CaPdAgZn (space group R3m) | PBEsol | calculated E_gap: 0.00 eV
BTe (space group R-3m, No. 166) | rVV10 (remark: doubtful: two programs disagree under rVV10) | lattice thermal conductivity κL along c at 300 K: 2.394 W m-1 K-1